Formula	Symmetry	Functional	Remark	E_mix (ref. ScAg and ScCu, both Pm-3m) [meV atom⁻¹]
tetragonal AgCuSc2	P4/mmm, tetragonal	PET-OMAD-S (machine-learned potential)	doubtful: the cell and its end members may not have kept one structure	27.48